(010)-oriented orthorhombic CoPt6Ni5 surface in Cmmm, No. 65, 5.7 Å slab | DFT (PBEsol) | surface energy: 2.46 J/m2
(110)-oriented monoclinic Rh2Cu5 surface in C2/c, No. 15, 8.3 Å slab | WC (remark: doubtful: it includes the strain energy of another functional's geometry) | surface energy: 2.14 J/m2
CaNi2O5 in Pmmn, Pt substituting for Ni, 1 in 8 | DFT (r2SCAN) | density of states within about 0.4 eV of the Fermi level: 0.248 states/eV per atom | spin polarisation near the Fermi level: 25.31 % | net spin moment of the cell: 6.25 μB | largest spin moment on one atom: 0.921 μB
(110)-oriented cubic Cs2TcBr6 surface in Fm-3m, No. 225, 7.4 Å slab | MACE-MPA-0 (machine-learned potential) | surface energy: 0.07 J/m2
monoclinic Ti3VC2N2 in Cm, No. 8 | BEEF-vdW (remark: doubtful: it includes the strain energy of another functional's geometry) | formation energy: -1.15 eV/atom
monoclinic TiBr2 in C2/m, No. 12, two-dimensional structure, 3L | rev-vdW-DF2 | electron affinity: 4.35 eV
(100)-oriented triclinic LaCoN3 surface in P-1, No. 2, 12.1 Å slab | BLYP | electron affinity: 2.03 eV
monoclinic Pb5S3Se2 in C2/m, No. 12 | PET-OMat-S (machine-learned potential) | volume: 28.2 Å³/atom
triclinic Sn3Ge2Si2 in P1, No. 1, As substitutional on Si (next to 3 Ge and 1 Si), sublattice concentration 1/8 | r²SCAN+SOC (remark: doubtful: it includes the strain energy of another functional's geometry) | substitution energy: 0.25 eV
tetragonal TiNb4C4 in I4/m, No. 87, O substitutional on C, sublattice concentration 1/16 | vdW-DF3-opt1 | density of states within about 0.4 eV of the Fermi level: 0.447 states/eV per atom
Ca3Au2AgIn3 in P-62m, (10-10) surface, 6.8 Å film | DFT (r2SCAN) | mean distance to the nearest neighbour: 2.925 Å | distance between the film's outermost nuclei: 5.295 Å | shortest distance between two atoms: 2.853 Å
tetragonal CoMg2In2 in P4/mmm, No. 123 | mBEEF | volume: 22.5 Å³/atom
(11-20)-oriented rhombohedral HgInPSe surface in R3m, No. 160, 6.3 Å slab | WC | electron affinity: 4.11 eV
monoclinic LaVO4 in P21/c, No. 14, In substitutional on vanadium, 12.5% In doping | DFT (r2SCAN) | net spin moment of the cell: 2 μB | largest spin moment on one atom: 0.792 μB
monoclinic Hf3PtS4Te4 in P2/m, No. 10, two-dimensional structure, 1-layer slab | MS-PBEl | work function: 4.80 eV
monoclinic Pb3Sn2HgTe6 in Pm, No. 6, neutral Sn monovacancy (site 1 of 2), 24 atoms per supercell | hybrid DFT (HSE06) | density of states within about 0.4 eV of the Fermi level: 0.309 states/eV per atom
RuRhNi2Al4 in P4/mmm, Ag substituting for Ru, 1 in 4 | hybrid DFT (HSE06) (remark: doubtful: it includes the strain energy of another functional's geometry) | substitution energy: 2.40 eV
(10-10)-oriented hexagonal MoIr3 surface in P63/mmc, No. 194, 14.2 Å slab | DFT (r2SCAN) | work function: 4.93 eV
MnZnGa2 in P4/mmm, Fe substituting for Mn, 1 in 8 | MACE-MPA-0 (machine-learned potential) | substitution energy: 0.43 eV
MgLaPd2Zn in I-4m2, neutral Zn-on-Pd antisite, 25-atom cell, from the pure elements | r²SCAN+SOC (remark: doubtful: it includes the strain energy of another functional's geometry) | formation energy: 1.02 eV
cubic ScZrZn2 in Fm-3m, No. 225, neutral Sc monovacancy, 32 atoms per supercell | DFT (r2SCAN) | mean outward shift of the defect site's first shell of neighbours: -0.038 Å | largest shift of a host atom: 0.109 Å
monoclinic Zn2Pt19Ag15 in Cm, No. 8, far configuration | r²SCAN+SOC | density of states within about 0.4 eV of the Fermi level: 0.649 states/eV per atom
MgLaPtIn3 in Pmma | MACE-MPA-0 (machine-learned potential) | volume: 23.7 Å³/atom
(010)-oriented monoclinic CoNiCu4 surface in Cm, No. 8, 4.9 Å slab | DFT (PBEsol) | work function: 4.53 eV